First-principles data

ordered Mg0.5Zn0.5O(010) [Pmc21, no. 26], t_film = 11.2 Å
functional: rigid-ion Morse (force field)
surface formation energy: 1.22 J/m^2

ordered Hf0.5Ti0.5N [R-3m, no. 166], O_N, on 1 of 14 sublattice sites
functional: OFR2
DOS within ~0.4 eV of E_F: 0.404 states/eV per atom

Hf4BiAsP2 [P-6m2, no. 187]
functional: DFT-PBEsol
formation energy from the elements: -1.07 eV/atom

Sn2Si4CGe5 [R3, no. 146]
functional: DFT-PBEsol
C33: 172.2 GPa
C44: 37.47 GPa
VRH Poisson's ratio: 0.266
empirically predicted hardness H_V: 6.350 GPa

Gd2Si2O7 [C2/m, no. 12], neutral V_O (site 3 of 3), 33-atom supercell, elemental reference states
functional: DFT-PBEsol
formation enthalpy: 6.02 eV

Co2Sn3(0001) [P63/mmc, no. 194], t_film = 6.3 Å
functional: r2SCAN+rVV10
workfunction: 4.26 eV

SrCo2Al9 [P6/mmm, no. 191], Fe_Co, on 1 of 4 sublattice sites
functional: DFT-HSE06
DOS within ~0.4 eV of E_F: 0.198 states/eV per atom

In2Al3P5 [R3m], (11-20) surface, 8.0 Å film
functional: DFT-r2SCAN
electron affinity: 4.14 eV

NaLiTe [Pnma, no. 62]
functional: DFT-PBEsol
formation energy from the elements: -0.98 eV/atom

Y2PdCu3Ga4 [C222], Zn substituting for Ga (site 3 of 3), 1 in 12
functional: r2SCAN+D3(BJ)-ATM+SOC
remark: doubtful: it includes the strain energy of another functional's geometry
ΔE_sub: 0.67 eV

BaZnSe2(001) [Pnma, no. 62], t_film = 15.2 Å
functional: DFT-HSE06
surface formation energy: 0.50 J/m^2

Pd9CuBi2 [P4/mmm, no. 123], Co_Pd (site 4 of 4), on 1 of 18 sublattice sites
functional: DFT-HSE06
DOS within ~0.4 eV of E_F: 0.289 states/eV per atom
electron spin polarization in an energy window around E_F: -7.90 %
net spin magnetisation per cell: 2.983 Bohr magnetons
maximum spin magnetic moment on a single atom: 2.551 Bohr magnetons

Ti4VMo [Amm2]
functional: DFT-HSE06
formation energy from the elements: 0.07 eV/atom

delafossite CuAlO2 [R-3m, no. 166]
functional: DFT-HSE06
theoretical largest gap near E_F: 3.481 eV
theoretical energy separation between the highest filled and lowest empty states: 3.481 eV

Nb2RhAl3(10-10) [P63/mmc, no. 194], t_film = 13.5 Å
functional: HSE12
theoretical band gap: 0.00 eV

In5GaSe6 [P3m1, no. 156], Si_In (site 2 of 5), on 1 of 20 sublattice sites
functional: r2SCAN+D3(BJ)
lattice parameter a: 3.977 Å
lattice constant c: 24.98 Å
avg. dopant–NN distance (4 neighbors): 2.424 Å
per-atom volume change ΔV/V_0: -0.592 %